Calculated properties

r²SCAN molecular dynamics run on initially bare Mo(100), then modified (added F: 5.1 per nm²), recoil ejection of Mo from the surface, kick along the outward normal to the Mo atom, which has 9 Mo-Mo and 1 Mo-F bonds to the surface and lies 1.48 Å below the highest atom, 0.79 nm² cell at 0 K (remark: not checked against measurements; r2SCAN probably overstates the slab's magnetism) finished: estimated residual outward kinetic energy of Mo after escape, for a recoil energy of 7.082 eV = 0.11 eV, estimated residual outward kinetic energy of Mo after escape, for a recoil energy of 7.814 eV = 0.77 eV, estimated residual outward kinetic energy of Mo after escape, for a recoil energy of 9.939 eV = 2.59 eV